{"formula": "chalcopyrite silver indium sulfide", "sg": "I-42d", "case": "vanadium at the Ag position, 1 of 8 replaced", "xc": "r2SCAN", "lattice constant a [Å]": 5.913, "lattice constant c [Å]": 11.27, "mean distance from the doped site to its 4 nearest neighbours [Å]": 2.417, "change in volume per atom [%]": -0.011}